Computed values

compound & symmetry & method & remark & Ba$_2$Ag$_2$S$_2$Se–Sr$_2$Ag$_2$S$_2$Se mixing energy (C2/m endmembers as reference) [meV per atom] \\
\hline
BaSrAg2S2Se & Cm & r2SCAN+D3(BJ) & doubtful: it includes the strain energy of another functional's geometry & 5.934 \\